{"formula": "reaction Ru(C6H6)(tmm)* → Ru(CH2C(CH)CH2)(C6H6)* + H* on Ru(0001)", "case": "tmm: trimethylenemethane", "xc": "optB88-vdW//rev-vdW-DF2", "remark": "the same calculation in rev-vdW-DF2 missed its lab check", "activation barrier from the adsorbed reactant [eV]": 0.66, "energy of the transition state relative to the gas-phase reactant [eV]": -0.98}
{"formula": "CCN(ads) → CN(ads) + C(ads) on Ir(211)", "xc": "rev-vdW-DF2", "remark": "this method missed its lab check", "activation barrier from the adsorbed reactant [eV]": 0.96}
{"formula": "the reaction CH2CNHC* → CH2CNC* + H* on Co(0001)", "xc": "RPBE//rev-vdW-DF2", "activation barrier from the adsorbed reactant [eV]": 1.20}
{"formula": "the reaction CH3N* → CH2N* + H* on Si/Ti-terminated C54-TiSi2(131) (axes a < b < c)", "xc": "RPBE//rev-vdW-DF2", "activation barrier from the adsorbed reactant [eV]": 0.95}
{"formula": "surface reaction MoO2_ads → MoO_ads + O_ads on single-crystal Mo(321)", "xc": "optB88-vdW//rev-vdW-DF2", "remark": "the same calculation in rev-vdW-DF2 missed its lab check", "activation barrier from the adsorbed reactant [eV]": 0.91}
{"formula": "the reaction PH* → H* + P* on Al/Ni-terminated NiAl(110)", "xc": "RPBE//rev-vdW-DF2", "activation barrier from the adsorbed reactant [eV]": 0.33}
{"formula": "the reaction Ru(CH3C(CH2)C(CH2)CH2)* → Ru* + CH3C(CH2)C(CH2)CH2* on Ru/Si-terminated CsCl-type RuSi(110)", "xc": "r2SCAN+rVV10//rev-vdW-DF2", "remark": "the same calculation in rev-vdW-DF2 missed its lab check; a much lower path may exist; DFT didn't follow the whole path", "activation barrier from the adsorbed reactant [eV]": 3.13}
{"formula": "SiN(a) → N(a) + Si(a) dissociation step on the Rh(111) facet", "xc": "optB88-vdW//rev-vdW-DF2", "remark": "the same calculation in rev-vdW-DF2 missed its lab check", "activation barrier from the adsorbed reactant [eV]": 0.31}
{"formula": "loss of one H atom from adsorbed CH3CHCH to the surface, forming CH2CHCH* and H*, on Si-terminated WSi2(112) in the tetragonal phase", "xc": "optB88-vdW//rev-vdW-DF2", "remark": "the same calculation in rev-vdW-DF2 missed its lab check", "activation barrier from the adsorbed reactant [eV]": 0.75}
{"formula": "the reaction CH3C(CH)OH* → CH2C(CH)OH* + H* on Cu(111)", "xc": "optB88-vdW//rev-vdW-DF2", "remark": "the same calculation in rev-vdW-DF2 missed its lab check", "activation barrier from the adsorbed reactant [eV]": 1.42}
{"formula": "decomposition of chemisorbed or physisorbed AlCl3F to surface-bound AlCl2F and Cl on Al/Ir-terminated IrAl(110)", "xc": "r2SCAN+rVV10//rev-vdW-DF2", "remark": "the same calculation in rev-vdW-DF2 missed its lab check", "activation barrier from the adsorbed reactant [eV]": 0.55}
{"formula": "reaction Ru(acac)* → Ru(CH3C(O)CC(CH3)O)* + H* on Al-terminated RuAl(100)", "case": "acac: acetylacetonate", "xc": "RPBE//rev-vdW-DF2", "remark": "the barrier may be too low, as DFT didn't follow the whole path", "activation barrier from the adsorbed reactant [eV]": 1.36}